Computed values

Crystal & Case & Theory & Remark & Result \\
\hline
a-SiO$_2$ with an OH site density of 4.1 sites/nm² & reaction [C2H5O]* + MoOCl4 → Cl* + [C2H5O]MoOCl3 at a full inhibitor layer of ethanol (bound by EtOH + OH* → C2H5O* + H2O; 3.4 per nm²), less one molecule per cell,, 1.45 nm² cell, gas at 10 Pa & transition-state theory on r2SCAN+rVV10 & not checked against measurements; one patch of a glass that a learned potential made; the slab has a lower form; with estimated vibrations & log10(A / s⁻¹) for the reaction from the adsorbed state at 400 °C 13.2; log10 of the rate constant from the adsorbed state in s⁻¹ at 400 °C 2.6 \\
elementary step C2* → 2C* on the (111) facet of Rh & - & r2SCAN+rVV10//rev-vdW-DF2 & not checked against measurements; the slab's lower magnetic state isn't used & reaction energy at infinite separation of the adsorbed species -0.90 eV \\
gas-phase reaction YCp2(SiMe3) → YCp2 + SiMe3 & - & a collision-limit estimate on PBE0-D3(BJ) & not checked against measurements & upper-limit estimate of log10(k$_∞$ / s⁻¹) at T = 200 °C -7.6; upper-limit estimate of log10(k$_∞$ / s⁻¹) at T = 300 °C -3.0; upper-limit estimate of log10(k$_∞$ / s⁻¹) at T = 400 °C 0.3 \\
isolated MgO(110) slab of 5 cation planes built from the B1 (Fm-3m) phase & bare & HSE06 on r2SCAN+rVV10 geometries & not checked against measurements & surface energy σ (mean of both faces) 2.42 J/m²; energy relative to the bulk rock salt (Fm-3m) phase 750.3 meV per cation; absolute value of the vacuum-level discontinuity across the film 0.00 eV \\
amorphous In-Ga-Zn oxide (In:Ga:Zn = 3:1:1) & In atom (bonded to 5 O; 3.67 Å from the defect) at an O vacancy (charge +2; the missing O was bonded to 2 In and 1 Zn; nearest metals In at 2.6 Å, In at 2.6 Å, Zn at 2.9 Å, Ga at 3.1 Å and In at 3.5 Å) & LAK on r2SCAN geometries & such values missed their lab check, which had only other elements; a learned potential made the glass; includes a lasting rearrangement of the glass & C_Q (e²qQ/h) of ¹¹⁵In 306 MHz \\
gas-phase electron-impact dissociative ionization MnCl(CO) + e⁻ → CO⁺ + MnCl + 2e⁻ & - & r2SCAN-D4//ωB97X-D3(BJ) & not checked against measurements & thermochemical threshold E$_{th}$(0 K) 14.79 eV \\
SiHI adsorbate on Ru/Si-terminated RuSi(110) in the CsCl structure & - & rev-vdW-DF2 & this method missed its lab check & E$_f$ [SiH$_4$(g)/HI(g)/H$_2$(g) reference] -1.83 eV \\
the reaction CH3CH2CH3* → CH3CH2CH2* + H* on Ru(0001) & - & rev-vdW-DF2 & - & C-H bond length in the transition state (breaking bond) 1.60 Å; abs(ν$_{imag}$) at the TS, rigid slab 938 cm-1; net Bader charge of the adsorbate at the transition state -0.14 e; zero-point energy contribution to the forward activation barrier -0.17 eV \\